1. CuGaOS [P21/c], (001) face, 14.7-Å-thick slab: HSEsol calculated smallest direct gap 1.835 eV
2. stannite Cu2ZnSiTe4 [I-42m], Hg substituting for Zn, 1 in 4: r²SCAN+rVV10 calculated widest band gap in the vicinity of the Fermi level 0.361 eV, calculated energy of the lowest unoccupied state relative to the highest occupied state 0.361 eV; vs experiment: undoped Cu2ZnSiTe4 (stannite, I-42m): band gap = 1.47 eV (300 K, direct)
3. Mg5HfAg4 intermetallic [P4/mmm], neutral Hf-site vacancy, 40-atom simulation cell: r²SCAN average outward relaxation of the first-neighbor shell around the defect -0.003 Å, maximum host-atom displacement 0.038 Å
4. BaAlSiF [P4/nmm], (100) surface, 12.6 Å film: r²SCAN CBM depth below vacuum 3.16 eV
5. Ti3FeIr2 intermetallic [P4/mmm], Mg at the Ti position (13-fold site), doped with 16.7% magnesium: HSE electronic DOS in a window of about ±0.4 eV centered on the Fermi energy 0.440 states/eV per atom
6. Ti3Ru intermetallic [P4/mmm], (110) face, 8.6-Å-thick slab: WC electronic DOS in a window of about ±0.2 eV centered on the Fermi energy 0.977 states/eV per atom
7. HfTiS2Se2 [C2/m], sheet, 4 layers: HSE06+D3 mean nearest-neighbor separation 2.487 Å, separation of the outermost nuclei along the surface normal 21.57 Å, average layer spacing d_avg 6.148 Å
8. Cu2InSe2S [Cc], neutral Se-site vacancy (next to 3 Cu and 1 In), 36-atom simulation cell: DFT-LDA electronic DOS in a window of about ±0.4 eV centered on the Fermi energy 0.411 states/eV per atom
9. Ag2SiTe3 [Cm], Pb at the Ag position, on 1 of 12 sublattice sites: GGA-PBEsol substitution energy 0.43 eV
10. barium calcium antimonide (BaCaSb) [P4/nmm], neutral Ba antisite on the Ca site, 24-atom simulation cell: r²SCAN electronic DOS in a window of about ±0.4 eV centered on the Fermi energy 1.110 states/eV per atom
11. Au2Ag3 intermetallic [Fdd2]: r²SCAN+SOC (remark: doubtful: it includes the strain energy of another functional's geometry) formation enthalpy -0.02 eV atom⁻¹
12. RhAg8 [I4/mmm]: N12 calculated bandgap energy 0.00 eV
13. Sc3RhNi2 intermetallic [P4/mmm]: PET-OMat-S (machine-learned potential) lowest zone-center optical phonon frequency (negative if imaginary) 89.19 cm^-1
14. SrSn4 intermetallic [Cmcm], (110) face, 9.1-Å-thick slab: GGA-PBEsol electronic DOS in a window of about ±0.2 eV centered on the Fermi energy 0.437 states/eV per atom
15. α-titanium aluminium carbide 312, Au at the Al position, doped with 25% gold: HSE electronic DOS in a window of about ±0.4 eV centered on the Fermi energy 0.270 states/eV per atom
16. Co2Ga2Sn intermetallic [P-3m1], (0001) face, 4.9-Å-thick slab: GGA-PBEsol surface energy γ 1.55 J/m^2
17. In3GaSe2S2 [P3m1], Zn at the In position (site 4 of 6), on 1 of 18 sublattice sites: DFT-LDA (remark: doubtful) net magnetic moment of the simulation cell (spin only) 0.000 μ_B, maximum atom-resolved spin moment 0.000 μ_B
18. Ag7Cu2 intermetallic [R-3], (10-11) face, 8.3-Å-thick slab: GGA-PBEsol electronic DOS in a window of about ±0.2 eV centered on the Fermi energy 0.287 states/eV per atom
19. PtNiAuGa intermetallic [P4mm]: HSE electronic DOS in a window of about ±0.4 eV centered on the Fermi energy 0.260 states/eV per atom
20. In3GaPSb3 [R3m], (11-20) face, 8.8-Å-thick slab: HSE CBM depth below vacuum 3.63 eV
21. HfZrCN [I-4m2], (100) face, 9.2-Å-thick slab: HSE calculated bandgap energy 0.00 eV
22. Zn3SSe2 [P3m1], neutral S-site vacancy (site 1 of 2), 36 atoms per supercell, pure elements as reference: GGA-PBEsol formation energy E_f 3.73 eV
23. Y5Sc4Rh4 intermetallic [I4/m], (101) face, 11.8-Å-thick slab: PET-OMat-S (machine-learned potential) surface energy γ 0.91 J/m^2
24. Ti2MoGe2Si4 [C222]: HSEsol electronic DOS in a window of about ±0.2 eV centered on the Fermi energy 0.231 states/eV per atom